Simulation summary

| Crystal | Case | Method | Remark | Result |
|---|---|---|---|---|
| Al-substituted rutile TiO2 (16-f.u. supercell, 2 Al_Ti, 1 oxygen vacancy) | lowest arrangement found, (001) film at -2% biaxial strain, space group Fmm2, the ideal rutile cell's axes a ≤ b | PBEsol on r2SCAN+rVV10 geometries | not checked against measurements; the rutile cell can't hold a distortion that may lower it | mean Z*_aa(O) -2.81 e; mean Born effective charge Z*_bb of O -2.81 e; Born effective charge along c averaged over all O ions -3.42 e |
| sublimation Ga2(NEt2)2(tBu)2Cl2(s) → Ga2(NEt2)2(tBu)2Cl2(g) | molecular solid, P-1, 1 f.u. per primitive cell | PBE0-D4//rev-vdW-DF2 | the same calculation in rev-vdW-DF2 missed its lab check on differences between like compounds | static-lattice sublimation energy 118.5 kJ mol⁻¹; molar sublimation enthalpy Δ_subH_m(298 K) 115.6 kJ mol⁻¹; D4 term of the sublimation energy excluding zero-point and thermal effects 128.3 kJ mol⁻¹ |
| dissociative attachment process e + ZrCl2I → Cl + ZrClI⁻ in the gas phase | - | ωB97M-V//ωB97X-D3(BJ) | not checked against measurements; a ground state's spin is unsure | E_th (thermochemical, 0 K) 3.58 eV |
| clean (110) facet of W | reaction HfI4 → HfI4* (between the inhibitors) at a full inhibitor layer of bis(dimethylamino)dimethylsilane (bound by SiMe2(NMe2)2 → SiC4H12N* + C2H6N*; 1.3 per nm²), 1.48 nm² supercell, gas pressure 10 Pa | transition-state theory on rev-vdW-DF2//r2SCAN+rVV10 | not checked against measurements; from a constrained structure, not a true saddle; the inhibitors move aside, over an unknown barrier; the top may be a constrained point on the way into the layer; with estimated vibrations | log10 of the net turnover frequency in s⁻¹ at 150 °C, neglecting competing reactions -11.3; log10 of the net turnover frequency in s⁻¹ at 250 °C, neglecting competing reactions -9.3; log10 of the net turnover frequency in s⁻¹ at 350 °C, neglecting competing reactions -7.9 |
| gas-phase oxidative addition MoCp(CO)(NO) + HI → MoHCpI(CO)(NO) | - | ωB97X-D3(BJ) (ωB97X-V for some structures) | - | molar reaction entropy Δ_rS at T = 298 K and p = 1 bar -154.2 J/(mol K); zero-point energy difference (products minus reactants) 12.4 kJ mol⁻¹ |
| aniline adsorbed on hydroxylated β-Ga2O3(010), with 5.8 terminal OH and 5.8 bridging OH per nm² | molecularly adsorbed at 0.73 per nm² | r2SCAN+rVV10 | - | shortest N(adsorbate)-Ga(surface) bond length 2.18 Å; shortest donor-H-to-acceptor distance in N-H···O hydrogen bonds from the adsorbate 2.16 Å; largest C-N bond length change upon adsorption 0.037 Å; largest N-H bond length change upon adsorption 0.012 Å |
| reaction Co(acac)2(g) + Si2H6(g) → CoSi2(s) + 3 C2H2(g) + 4 CO(g) + 7 H2(g) | acac: acetylacetonate | r2SCAN+rVV10//rev-vdW-DF2 | this method missed its lab check, putting depositions too far uphill | electronic reaction energy ΔE_r 12.89 eV; ΔG_rxn (200 °C, each gas at 1 bar) 3.46 eV; ΔG_rxn (300 °C, each gas at 1 bar) 1.81 eV; ΔG_rxn (400 °C, each gas at 1 bar) 0.15 eV |
| SiF4 adsorbed on bare Si(100), with buckled dimers (p(2×2)) | coverage 0.85 per nm², reacted: split into SiF3 (on Si) and F (on Si), 1 Si-F bond opened | RPBE-D3//r2SCAN+rVV10 | the same calculation in r2SCAN+rVV10 missed its lab check; other products may be lower | reactive adsorption energy from the gas (negative if exothermic) -1.58 eV |
| gaseous SiHCl2 | name: dichlorosilyl radical | PBE0-D3(BJ)//ωB97X-D3(BJ) | - | adiabatic ionisation energy 7.90 eV |
| Sm-doped polar orthorhombic ZrO2 (Pca2₁) with Sm on 6.25% of cation sites and charge-compensating vacancies on 1.56% of O sites | 0 GPa, Zr30Sm2O63 quasirandom supercell, single configuration | HSE06 | not checked against measurements | a 5.290 Å; lattice parameter b 5.079 Å; cell length c 5.119 Å |
| adsorbed SiF on Si–Ti-terminated C54-TiSi2(131) (lattice constants ordered a < b < c) | - | optB88-vdW//rev-vdW-DF2 | the same calculation in rev-vdW-DF2 missed its lab check; some starts fell apart, so it may be short-lived | formation energy taking HF(g), SiH4(g) and H2(g) as reference states -1.90 eV |
| the gas-phase reaction CoI2 + SiH4 → CoHI + SiH3I | - | transition-state theory on CCSD(T)//PBE0-D3(BJ) | not checked against measurements; the saddle lies below the separated products; spin-orbit coupling is treated only roughly; oxidative addition wasn't searched | log10 of the pseudo-first-order rate coefficient (s⁻¹) at 200 °C under 100 Pa of the co-reactant -4.9; log10 of the pseudo-first-order rate coefficient (s⁻¹) at 300 °C under 100 Pa of the co-reactant -3.3; log10 of the pseudo-first-order rate coefficient (s⁻¹) at 400 °C under 100 Pa of the co-reactant -2.2 |